{"compound": "Ge3O8Ti", "space_group": "C222, No. 21", "method": "PBEsol", "volume [Å³/atom]": 10.8}
{"compound": "AlFeLa2O6", "space_group": "I4/m, No. 87", "method": "SevenNet-0 (machine-learned potential)", "remark": "not the ground state", "volume [Å³/atom]": 11.8}
{"compound": "CsNa2O4Sb", "space_group": "I-42m, No. 121", "method": "r2SCAN", "lowest optical phonon at the zone centre (negative if imaginary) [cm⁻¹]": 87.49, "mean electronic relative permittivity": 2.795, "long-wavelength refractive index (mean over directions)": 1.672, "birefringence (extraordinary less ordinary index)": 0.013}
{"compound": "3R-MoSe2", "system": "-3% uniaxial strain along [11-20], other dimensions held", "method": "HSE06+D3", "mean distance to the nearest neighbour [Å]": 2.489, "shortest distance from Se to its first shell of neighbours [Å]": 2.489, "longest distance from Se to its first shell of neighbours [Å]": 2.509}
{"compound": "Mo3Pb", "space_group": "Pm-3n", "method": "WC", "remark": "without LO-TO splitting", "highest zone-center phonon frequency [cm-1]": 215}
{"compound": "AuNbTi2", "space_group": "P4/mmm, No. 123", "system": "on the lattice of Zr2NbAu", "method": "WC", "computed band gap [eV]": 0.00}
{"compound": "Al2Ni4YZr", "space_group": "P-6m2, No. 187", "system": "on the lattice of ScZrNi4Al2", "method": "SG4", "density of states within about 0.2 eV of the Fermi level [states/eV per atom]": 0.708}
{"compound": "NaO2Sc", "space_group": "R3m, No. 160", "method": "HSE06", "computed smallest direct gap [eV]": 6.340}
{"compound": "AlHfO6Sr2", "space_group": "Fm-3m, No. 225", "method": "HSE06", "volume [Å³/atom]": 12.3}
{"compound": "CdIn2N4Si", "space_group": "I-42m, No. 121", "system": "at 10 GPa", "method": "HSE06", "remark": "without LO-TO splitting", "highest zone-center phonon frequency [cm-1]": 852}
{"compound": "Si2Zr", "space_group": "Cmcm, No. 63", "system": "-3% biaxial strain in the (001) plane", "method": "HISS", "computed band gap [eV]": 0.00, "experiment": "unstrained Si2Zr (Cmcm): band gap = 0 eV (metallic, no gap)"}
{"compound": "MgAgSeSO6", "space_group": "Cm", "method": "PBEsol", "formation energy [eV/atom]": -1.20}
{"compound": "CdZn3Se3Te", "space_group": "P3m1", "method": "r2SCAN+D4", "remark": "doubtful: it includes the strain energy of another functional's geometry", "formation energy [eV/atom]": -0.69}
{"compound": "Ba4S2SeTe", "space_group": "Pmmm, No. 47", "method": "LDA", "remark": "doubtful: it includes the strain energy of another functional's geometry", "formation energy [eV/atom]": -2.01}
{"compound": "GaNaSTe", "space_group": "P-3m1, No. 164", "system": "on the lattice of InGaSTe", "method": "HSE06+D3(BJ)", "density of states within about 0.2 eV of the Fermi level [states/eV per atom]": 0.586}
{"compound": "KLi2P", "space_group": "Pmmn, No. 59", "method": "PBEsol", "remark": "without LO-TO splitting", "highest zone-center phonon frequency [cm-1]": 476}
{"compound": "CaRh3Sn2", "space_group": "P6mm, No. 183", "method": "PET-OMat-S (machine-learned potential)", "remark": "without LO-TO splitting", "highest zone-center phonon frequency [cm-1]": 232}
{"compound": "GaAlB3N5", "space_group": "R3m", "system": "+1.5% biaxial strain in the (0001) plane", "method": "MS0", "volume [Å³/atom]": 8.0}
{"compound": "Nb2Si2V", "space_group": "P4/mbm, No. 127", "method": "SevenNet-0 (machine-learned potential)", "formation energy [eV/atom]": -0.61}
{"compound": "Ni2Pd2W", "space_group": "Cm, No. 8", "method": "r2SCAN", "density [g/cm³]": 12.96, "mean distance to the nearest neighbour [Å]": 2.567, "lattice constant a [Å]": 8.465, "lattice constant b [Å]": 3.660, "lattice constant c [Å]": 5.941, "β of the conventional cell [°]": 134.3}
{"compound": "Al4As5Ga", "space_group": "I-4, No. 82", "method": "r2SCAN", "lowest optical phonon at the zone centre (negative if imaginary) [cm⁻¹]": 108.6, "mean electronic relative permittivity": 8.751, "long-wavelength refractive index (mean over directions)": 2.958, "birefringence (extraordinary less ordinary index)": -0.002}
{"compound": "CaS5Zn4", "space_group": "I-4m2, No. 119", "method": "r2SCAN", "volume [Å³/atom]": 21.5}
{"compound": "K2NiF2Br2", "space_group": "C2/m", "method": "PBEsol+U", "remark": "doubtful", "mean electron effective mass [m_e]": 2.38}
{"compound": "AsC2SbZr4", "space_group": "P-6m2, No. 187", "method": "HSE06", "volume [Å³/atom]": 17.0}